Computed values

crystal; symmetry; method; result
BaMgPt; No. 62; r²SCAN; "interband contribution to ε2 at 3 eV 9.6; interband contribution to ε2 at 5 eV 4.3"
Sr2HfPt4Ga3; No. 115; r²SCAN; "plasma frequency ωp 3.22 eV; RMS Fermi velocity 3.40 ×10⁵ m/s; ρ·λ 17.9 ×10⁻¹⁶ Ω m²; minimum plasma energy ħω_p 1.52 eV; maximum plasma energy ħω_p 3.80 eV; product of bulk resistivity and mean free path (ρ0λ) along the optimal axis 12.8 ×10⁻¹⁶ Ω m²"
CsPCl4; No. 12; r²SCAN+rVV10; "E_above_hull 65 meV per atom; cohesive energy (E_coh) 2.90 eV atom⁻¹; theoretical density 2.55 g/cc"
NaCd2GaS4; No. 121; r²SCAN; bulk elastic modulus 51 GPa